First-principles data

## Ir6ScSi4 in P-6m2, neutral Vac_{Ir} (4-fold site), supercell size: 33 atoms
DFT-PBEsol results
density of states within about 0.4 eV of the Fermi energy: 0.346 states/eV per atom

## NbCoSi in P4/nmm
MACE-MPA-0 (machine-learned potential) results
modulus of rigidity (Hill average): 103.7 GPa
modulus of elasticity (Hill average): 264.8 GPa
stiffness matrix element C11: 308.7 GPa
stiffness matrix element C12: 143.0 GPa
stiffness matrix element C13: 150.1 GPa
stiffness matrix element C33: 278.0 GPa

## ZnCu2SiSe2Te2 in Fmm2, Ge_{Si}, 1 of 4 replaced
DFT-PBEsol results
theoretical highest occupied to lowest unoccupied eigenvalue gap: 0.000 eV

## Ca2GeP2 in Cmc21, neutral Li_{i}, 30-atom supercell, referenced to the pure elements
hybrid DFT (HSE06) results
remark: doubtful: it includes the strain energy of another functional's geometry
formation enthalpy: 0.39 eV

## IrNiSr3O6 in R-3c, neutral Ir_{i}, supercell size: 44 atoms
HSE03 results
theoretical largest gap near E_F: 1.396 eV
theoretical highest occupied to lowest unoccupied eigenvalue gap: 0.119 eV
net spin magnetisation per cell: 11 μB
largest local magnetic moment (spin contribution): 1.724 μB

## V10Mo in C2/m, (100) surface, 10.6 Å film
PBEsol+DMFT results
theoretical band gap: 0.00 eV

## Ni2SrAs2O8 in R-3
DFT-PBEsol results
largest local magnetic moment (spin contribution): 1.563 μB

## CsCuZrSe3 in Cmcm, neutral Zr vacancy, 36-atom cell
B1WC results
theoretical largest gap near E_F: 0.656 eV
largest local magnetic moment (spin contribution): 0.000 μB

## Pt2SnS2Se4 in Cm, neutral Vac_{Se} (site 1 of 4), supercell size: 36 atoms
HSEsol results
theoretical highest occupied to lowest unoccupied eigenvalue gap: 0.696 eV

## L12 Ir3Sc in Pm-3m, Hf_{Sc}, 1 of 8 replaced
SOGGA11 results
remark: doubtful: it includes the strain energy of another functional's geometry
substitution energy E_sub: -0.94 eV

## Al2Ru8TaZr5 in P2/m
DFT-PBEsol results
cell volume per atom: 15.8 Å³/atom

## alpha-quartz GeO2 in P3121, Ir substituting for Ge, 1 in 9
rSCAN results
theoretical highest occupied to lowest unoccupied eigenvalue gap: 1.236 eV

## V2SrO5 in P21/m, Na_{Sr}, 1 of 4 replaced
hybrid DFT (HSE06) results
theoretical highest occupied to lowest unoccupied eigenvalue gap: 0.000 eV

## BaPdAs in P-6m2, (11-20) surface, 8.6 Å film
DFT (r2SCAN) results
surface energy σ: 0.85 J/m²

## GaCo2Ir (110) in F-43m, 6.2-Å-thick slab
PBEsol+DMFT results
largest persistent d-electron local moment in the paramagnet: 1.798 μB
largest instantaneous d-electron local moment: 1.993 μB
mass enhancement m*/m: 5.310

## TiCdTeO6 (11-20) in P312, 10.3-Å-thick slab
DFT-PBEsol results
CBM depth below vacuum: 5.64 eV

## Ag3K2RbSb2 in R-3m, Au_{Ag}, 1 of 12 replaced
hybrid DFT (HSE06) results
theoretical largest gap near E_F: 1.709 eV
theoretical highest occupied to lowest unoccupied eigenvalue gap: 1.709 eV

## Ba2H2Br3Cl in Pm
DFT (r2SCAN) results
cell volume per atom: 28.1 Å³/atom

## Fe4ZrCaSi4 in P4/mmm, neutral Zr_{Fe}, supercell size: 40 atoms
DFT-PBEsol results
average outward movement of the atoms coordinating the defect site: 0.285 Å
max. displacement of host atoms: 0.312 Å

## Mg2Sn5 in P4/mbm, Pb substituting for Sn (site 1 of 2), 5% Pb
DFT-PBEsol results
remark: doubtful
density of states within about 0.4 eV of the Fermi energy: 0.486 states/eV per atom

## GaLiI4 in I-4, Hg_{Ga}, 1 of 5 replaced
GAM results
net spin magnetisation per cell: 1 μB
largest local magnetic moment (spin contribution): 0.106 μB

## Al7Cu2Ca3 in C2/m, Ag_{Cu}, 1 of 6 replaced
hybrid DFT (HSE06) results
substitution energy E_sub: 0.20 eV

## MoMgCaBaO6 in F-43m
DFT (r2SCAN) results
remark: doubtful: the cell and its end members may not have kept one structure
enthalpy of mixing ΔH_mix from the Fm-3m end members Ba2MgMoO6 and Ca2MgMoO6: 19.41 meV per atom

## Pb2MgSSe2 (11-20) in P3m1, 8.2-Å-thick slab
sX-LDA results
IP: 5.40 eV